Computed values

Task: estimate the DFT-r2SCAN result for a Ga vacancy near the interface of Si3N4 on the polar faces of Al0.25Ga0.75N (3.2 Å into the Al0.25Ga0.75N from interface 1, the metal face, (0001), of Al0.25Ga0.75N against Si3N4) (remark: one site in one model; shallow levels aren't counted; the defect moves or rebonds away from this site).
Answer: stable defect charge at EF − EV = 0, with EV that of Al0.25Ga0.75N 3 e and stable defect charge state at EF = EC of Al0.25Ga0.75N -3 e